Calculated properties

| Crystal | Symmetry | Case | measured | Theory | Calculated band gap [eV] |
|---|---|---|---|---|---|
| 6H-ZnS | P63mc | at 1.5 GPa | ZnS (6H, P63mc) at ambient pressure: band gap 3.84 eV | r2SCAN+D4 | 2.86 |
| AuInSb2 | P4mm | - | - | r2SCAN+D3(BJ)-ATM | 0.00 |
| tetragonal CdP2Si | I-42d | -1.5% (001) biaxial strain | unstrained CdP2Si (chalcopyrite, I-42d): band gap 2.2 eV (298 K) | r2SCAN0 | 2.97 |
| orthorhombic ClF3Li2Pd | Amm2 | - | - | DFT-r2SCAN | 0.39 |